First-principles data

Calculations on the (010) surface of K2Li3Br5 (C2/m) (8.4 Å film) with DFT-HSE06 yield an ionization potential (IP) of 7.05 eV.
Calculations on the (100) surface of MgLaPt (P4/nmm) (4.2 Å film) with DFT-HSE06 yield a theoretical energy gap of 0.00 eV.
With DFT-r2SCAN, we obtain for tetragonal Sr₂TeH₂(100) (I4/mmm) (t_film = 10.3 Å) a surface energy σ of 0.98 J/m^2.
With DFT-PBEsol, we obtain for orthorhombic molybdenum diarsenide(110) (Cmc2₁) (t_film = 9.3 Å) an E_vac − E_F of 4.86 eV.
With DFT-HSE06, we obtain for a substitutional iron impurity at the platinum site (FePt) (site 5 of 7) in monoclinic Pt₇Ag₅ (Cm) (on 1 of 21 sublattice sites) (remark: doubtful) a total magnetic moment per cell of 10.02 μB.
Calculations on Ge substituting for Ga (next to 4 As) in In2Ga2As3Sb (Pmm2) (1 in 8) with WC yield a theoretical energy of the lowest unoccupied state relative to the highest occupied state of 0.000 eV.
With DFT-r2SCAN, we obtain for CaFeSbO5 (C2/c) a highest spin moment of any atom of 3.832 μB.
With DFT-r2SCAN, we obtain for the (010) surface of FeN2 (Pnnm) (4.6 Å film) an E_vac − E_F of 4.52 eV.
Calculations on MgMnPd6 (I4mm) with DFT-PBEsol yield a unit-cell edge length a of 3.886 Å, a lattice parameter c of 15.49 Å, a density of 10.20 g/cm^3, an average distance from each atom to its closest neighbor of 2.718 Å and a min. internuclear distance of 2.702 Å.
Calculations on a thin (101̄0)-oriented layer of Y₃RhGa₃Sn₂ (approximately 12 Å thick, indexed in the ordered unit cell, with Ge on the outermost Sn sites) with HSE12s yield a DOS near E_F (about ±0.2 eV) of 0.282 states/eV per atom.
Calculations on a substitutional bromine impurity at the sulfur site (BrS) in monoclinic Ag₂Al₂STe₃ (C2) (on 1 of 4 sublattice sites) with MS0 (remark: doubtful: it includes the strain energy of another functional's geometry) yield a substitutional energy of 1.99 eV.
With DFT (LDA), we obtain for monoclinic AlIn₃Ga₂Te₆ (Cm) a DOS near E_F (about ±0.4 eV) of 0.381 states/eV per atom and an alloy formation enthalpy from the C2/m parent compounds In₂GaTe₃ and Al₂GaTe₃ of -0.136 meV atom⁻¹.
With SOGGA, we obtain for tetragonal NaAuC₂ (P4/mmm) a modulus of rigidity (Hill average) of 26.11 GPa, a Hill-averaged Young's modulus of 67.26 GPa, an elastic stiffness c11 of 39.31 GPa, an elastic stiffness c12 of 15.50 GPa, an elastic stiffness c13 of 4.53 GPa and an elastic stiffness c33 of 585.9 GPa.
Calculations on LiNbO3-type lithium tantalate with DFT-HSE06 yield a theoretical widest DOS gap near the Fermi level E_F of 5.414 eV and a theoretical energy of the lowest unoccupied state relative to the highest occupied state of 5.414 eV. Measurements on it find a band gap of 4.7 eV.
Calculations on Mn2Fe2Co3Ni9 (Pmm2) with DFT-PBEsol yield a DOS near E_F (about ±0.4 eV) of 1.042 states/eV per atom, a spin polarisation near the Fermi level of -7.22 %, a modulus of rigidity (Hill average) of 113.9 GPa, a Hill-averaged Young's modulus of 289.8 GPa, a highest spin moment of any atom of 2.776 μB and a ν_VRH of 0.272.
With HSE06+D3, we obtain for an atomically thin sheet of rhombohedral LaFAt₂ (R3m) (1-layer) an E_vac − E_CBM of 3.21 eV.